First-principles data

crystal	case	theory	remark	Sr segregation energy relative to the central layer of the film, negative for favorable segregation [eV per Sr]
freestanding (001)-oriented monoclinic ZrO2 (P21/c) thin film with a thickness of 6 cation layers	(2×1) surface supercell, unpassivated, 1 Sr_Zr + 1 V_O per 54 Å², dopants in the top cation layer	LDA on r²SCAN+rVV10 geometries	the same calculation in r2SCAN+rVV10 missed its lab check; the doped film is only metastable with the dopants in the middle	-2.107
slab model of the orthorhombic Pca21 Hf0.5Zr0.5O2 (111) surface (free-standing, 6 cation layers)	polar axis c, Hf and Zr in alternate planes, with 1 × (OH⁻ added on the positive face and H⁺ added on the negative face), doped with 1 Sr for Hf and 1 O vacancy per 45 Å² cell, dopants in the outermost cation layer at the polarization's positive face	PBEsol on r²SCAN+rVV10 geometries	the same calculation in r2SCAN+rVV10 missed its lab check; includes a lasting rearrangement of the host; the doped film is only metastable with the dopants in the middle; includes a rearrangement of a face with the dopants in the middle	-2.601